We ran DFT (r2SCAN) on rhombohedral Mg$_7$Ca$_6$ in R$\bar{3}$m, #166 and found that its interband ε$_2$ at 0.5 eV is 100, its interband ε$_2$ at 0.75 eV is 35, its interband ε$_2$ at 1 eV is 20, its interband ε$_2$ at 1.25 eV is 13, its interband ε$_2$ at 1.5 eV is 8.5 and its interband ε$_2$ at 2 eV is 3.8.
We ran DFT (r2SCAN) on orthorhombic Y$_3$Si$_5$ in Fdd2, #43 and found that its Y 4d contribution to N(E$_F$) in states per eV per Y atom is 0.61 and its Si 3p contribution to N(E$_F$) in states per eV per Si atom is 0.19.
When LaErS3 in Pnma is calculated with DFT (r2SCAN), the average La Bader charge is 1.94 e, the average Er Bader charge is 1.97 e and the average S Bader charge is -1.30 e.
When cubic RuKBr$_6$ in F$\bar{4}$3m, #216 is calculated with r2SCAN+rVV10, the formation energy per atom is -0.69 eV/atom.
We ran DFT (r2SCAN) on tetragonal Ga$_2$AuTi$_2$ in P4/mbm, #127 and found that its interband ε$_2$ at 0.5 eV is 53, its interband ε$_2$ at 0.75 eV is 33, its interband ε$_2$ at 1 eV is 31, its interband ε$_2$ at 1.25 eV is 24, its interband ε$_2$ at 1.5 eV is 23 and its interband ε$_2$ at 2 eV is 23.
We ran DFT (r2SCAN) on orthorhombic Be$_5$Ni$_6$B in Cmmm, #65 and found that its per-atom electron population of the occupied Ni(3d) states is 8.8, its centroid of the occupied Ni 3d PDOS (E$_F$ = 0) is -2.76 eV, its per-atom electron population of the occupied B(2p) states is 2.6 and its centroid of the occupied B 2p PDOS (E$_F$ = 0) is -5.09 eV.
We ran DFT (r2SCAN) on orthorhombic Zn$_4$PtLa in Pmma, #51 and found that its calculated band gap is 0.00 eV.
When tetragonal Ir$_2$CoFe in I$\bar{4}$m2, #119 is calculated with DFT (r2SCAN), the cell volume per atom is 12.9 Å3/atom.
When orthorhombic Ir$_2$NiW in Pmmm, #47 is calculated with DFT (r2SCAN), the average W Bader charge is 1.12 e, the average Ni Bader charge is 0.18 e and the average Ir Bader charge is -0.65 e.
We ran DFT (r2SCAN) on orthorhombic Sn$_2$IrSr in Cmcm, #63 and found that its per-atom electron population of the occupied Ir(5d) states is 8.3, its centroid of the occupied Ir 5d PDOS (E$_F$ = 0) is -2.57 eV, its per-atom electron population of the occupied Sn(5s) states is 1.5, its centroid of the occupied Sn 5s PDOS (E$_F$ = 0) is -7.60 eV, its per-atom electron population of the occupied Sn(5p) states is 2.9 and its centroid of the occupied Sn 5p PDOS (E$_F$ = 0) is -3.06 eV.
We ran DFT (r2SCAN) on orthorhombic NbNaKOF$_5$ in Pna2$_1$, #33 and found that its second-order elastic constant C$_{11}$ is 45.0 GPa, its second-order elastic constant C$_{12}$ is 26.9 GPa, its second-order elastic constant C$_{13}$ is 10.4 GPa, its second-order elastic constant C$_{22}$ is 48.3 GPa, its second-order elastic constant C$_{23}$ is 19.8 GPa and its second-order elastic constant C$_{33}$ is 64.4 GPa.
When Nb2Ga3 in Fdd2 is calculated with DFT (r2SCAN), the average Nb Bader charge is 0.79 e and the average Ga Bader charge is -0.53 e.
We ran r2SCAN+rVV10 on orthorhombic PaBaS$_3$ in Pnma, #62 and found that its nearest-neighbour bond length d(Pa–S) is 2.71 Å and its nearest-neighbour bond length d(Ba–S) is 3.14 Å.
When hexagonal MnNa$_6$O$_4$ in P6$_3$mc, #186 is calculated with r2SCAN+U, the slope of E$_g$ versus pressure is 38.7 meV/GPa, the calculated volumetric deformation potential of the energy gap is -2.25 eV, the calculated derivative of the smallest direct gap with respect to ln V is -2.46 eV, the log-log slope of magnetic moment versus volume is 0.01 and the bulk modulus B is 58.2 GPa.
We ran r2SCAN+rVV10 on monoclinic BiBa$_6$Se$_2$Br$_3$ in C2/m, #12 and found that its EFG tensor eigenvalue V$_{zz}$ for Bi is 7.36 ×10²¹ V/m², its Bi quadrupolar asymmetry parameter η$_Q$ is 0.07, its magnitude of the Bi quadrupole coupling constant is 75.1 MHz, its highest pure quadrupole resonance frequency of bismuth is 12.5 MHz, its EFG tensor eigenvalue V$_{zz}$ for Se is 2.72 ×10²¹ V/m² and its Se quadrupolar asymmetry parameter η$_Q$ is 0.06.
When Ca2Zn3Sn in Fmmm is calculated with DFT (r2SCAN), the unscreened Drude plasma frequency ħω_p is 3.38 eV, the minimum unscreened plasma energy over polarizations is 3.11 eV, the energy of the lowest-lying plasmon is 12.24 eV, the quasi-static Q$_{LSPR}$ (−ε$_1$/ε$_2$) at 633 nm is 0.32, the solar absorptance of an opaque sample is 40 % and the T$_{vis}$ of a 10 nm film is 28 %.
When hexagonal AlMgPm$_3$S$_7$ in P6$_3$, #173 is calculated with r2SCAN shifted to the HSE06 gap, the static refractive index n(0) is 2.44, the electronic dielectric constant is 5.95, the index of refraction n for 589 nm light is 2.56, the double refraction at long wavelengths is 0.017, the refractive-index anisotropy at 589 nm is 0.017 and the Abbe coefficient is 16.
When RbKNpBr6 in P-31c is calculated with r2SCAN+rVV10, the formation energy per atom is -1.81 eV/atom.
When triclinic U$_2$CuLi$_3$Se$_6$ in P$\bar{1}$, #2 is calculated with DFT (r2SCAN), the magnitude of m$_s$(U) with SOC is 1.89 Bohr magnetons and the total spin magnetization with SOC is 3.79 μB per formula unit.
When monoclinic C$_3$H$_6$N$_2$O$_4$ in P2$_1$/c, #14 is calculated with r2SCAN+rVV10, the incompressibility is 15 GPa.
When Sc2Au2Zn3 in C2/m is calculated with DFT (r2SCAN), the shear modulus of elasticity is 42.1 GPa, the elastic modulus is 112 GPa, the transverse contraction ratio is 0.33, the density ρ is 9.19 g/cm^3, the bulk modulus B is 107 GPa and the universal anisotropic index is 0.47.
When tetragonal Au$_2$BaF$_8$ in I422, #97 is calculated with DFT (r2SCAN), the electron band mass is 5.80 mₑ.
We ran DFT (r2SCAN) on PbCrO4 in P21/c and found that its per-atom electron population of the occupied O(2p) states is 4.7 and its band center ε_2p − E$_{VBM}$ of occupied O states is -2.49 eV.
We ran DFT (r2SCAN) on MgZr3Mn2 in P4/mmm and found that its log-log slope of magnetic moment versus volume is 0.89 and its bulk modulus B is 74.2 GPa.
When orthorhombic Zn$_2$Au$_{10}$La in Fmmm, #69 is calculated with DFT (r2SCAN), the cell volume per atom is 18.6 Å3/atom.
When rock-salt HoTe in Fm$\bar{3}$m, #225 is calculated with r2SCAN+rVV10, the Ho 5d contribution to N(E$_F$) in states per eV per Ho atom is 0.86, the Te 5s contribution to N(E$_F$) in states per eV per Te atom is 0.011 and the Te 5p contribution to N(E$_F$) in states per eV per Te atom is 0.080.
We ran DFT (r2SCAN) on triclinic Y$_{12}$Si$_5$S$_{28}$ in P1, #1 and found that its average QTAIM atomic volume of Y is 14.5 Å³, its average QTAIM atomic volume of Si is 5.5 Å³ and its average QTAIM atomic volume of S is 26.8 Å³.
We ran r2SCAN+rVV10 on monoclinic Bi$_2$AuIrBa in P2$_1$/m, #11 and found that its per-atom electron population of the occupied Bi(6s) states is 1.8, its centroid of the occupied Bi 6s PDOS (E$_F$ = 0) is -11.22 eV, its per-atom electron population of the occupied Bi(6p) states is 3.6 and its centroid of the occupied Bi 6p PDOS (E$_F$ = 0) is -3.22 eV.
We ran DFT (r2SCAN) on monoclinic Cr$_2$Mo$_2$V$_3$ in C2/m, #12 and found that its formation energy per atom is 0.00 eV/atom.
When tetragonal Ba2YCu3O6 in P4/mmm is calculated with DFT (r2SCAN), the spacing between the uppermost valence band and the next one of like spin is 0.00 eV.
When monoclinic GdRbTe$_2$O$_8$ in C2/c, #15 is calculated with DFT (r2SCAN), the hole eff. mass (19° from c) is 3.7 mₑ, the m$_h$* (19° from a*) is 7.8 mₑ and the hole effective mass along b is 23 mₑ.
We ran r2SCAN + spin-orbit coupling on orthorhombic In$_2$PbCl$_4$ in Pbam, #55 and found that its electronic band gap at the r2SCAN+SOC level is 2.18 eV.